PbCdSnSe₃ [P3m1, trigonal] (on the lattice of PbCdSnS3) was studied in DFT (r2SCAN), where its lowest zone-center optical phonon frequency (negative if imaginary) equals 65.80 cm^-1.

Within hybrid DFT (HSE06), NbRu2Al [Fm-3m] (+1.5% biaxial strain in the (001) plane) is found to have a lowest zone-center optical phonon frequency (negative if imaginary) of 198.1 cm^-1.

KAuF₆ [R3̄m, rhombohedral] was studied in DFT (LDA), where its lowest zone-center optical phonon frequency (negative if imaginary) equals -66.92 cm^-1.

Ta₂O₅ [Pmmn, orthorhombic] (-3% uniaxial strain along [010]) was studied in DFT-PBEsol, where its lowest zone-center optical phonon frequency (negative if imaginary) equals 22.05 cm^-1, its κl,avg (300 K) equals 8.845 W/mK and its orientation-averaged phonon thermal conductivity at 300 K for isotopically pure material equals 8.850 W/mK. In the lab, Ta2O5 (phase not stated) shows a thermal conductivity of 0.2 W/(m K) (thin film coating, photothermal displacement).

Si₂CN₄ [Aea2, orthorhombic] was studied in HISS, where its lowest zone-center optical phonon frequency (negative if imaginary) equals 108.6 cm^-1.

Within SevenNet-l3i5 (machine-learned potential), Cu2In2Se3S [C2] (at 4 GPa) is found to have a lowest zone-center optical phonon frequency (negative if imaginary) of 44.03 cm^-1.

Within DFT-PBEsol, GaAl₃N₄ [R3m, rhombohedral] (on the lattice of InAl3N4) is found to have a lowest zone-center optical phonon frequency (negative if imaginary) of 125.5 cm^-1, a one-third of the trace of the high-frequency dielectric tensor of 5.180, a zero-frequency electronic refractive index (directional average) of 2.276 and a birefringence Δn (ne − no) of 0.008.

Within DFT-PBEsol, CoAu₂CuSn₂ [Immm, orthorhombic] (+1.5% uniaxial strain along [100]) (remark: not the ground state) is found to have a lowest zone-center optical phonon frequency (negative if imaginary) of 56.74 cm^-1.

ε-CoSi (+2.4% uniaxial strain along [110], other dimensions held) was studied in PET-OMat-S (machine-learned potential), where its lowest zone-center optical phonon frequency (negative if imaginary) equals 165.1 cm^-1.

Within DFT-PBEsol, Sc₂SeP [P6₃/mmc, hexagonal] is found to have a lowest zone-center optical phonon frequency (negative if imaginary) of 106.5 cm^-1, a phonon-limited basal-plane resistivity at 300 K of 14.47 μΩ-cm, a c-axis resistivity due to electron-phonon scattering at 300 K of 109.1 μΩ-cm, a λe-ph of 0.223 and an electron mean free path at 300 K of 8.537 nm.

CuSn₂GaO₄ [C2/m, monoclinic] (+3% uniaxial strain along [001], other dimensions held) was studied in HSE12s, where its lowest zone-center optical phonon frequency (negative if imaginary) equals 70.44 cm^-1.

Ca₂Cu₂Sn [Cmmm, orthorhombic] was studied in hybrid DFT (HSE06), where its lowest zone-center optical phonon frequency (negative if imaginary) equals 88.35 cm^-1.